Crystal & Symmetry & Theory & E$_{f}$ [eV atom⁻¹] \\
\hline
barium orthotellurate & #148 & r2SCAN & -2.5 \\
Cs$_{2}$NaAsBr$_{6}$ & #225 & r²SCAN+rVV10 & -1.4 \\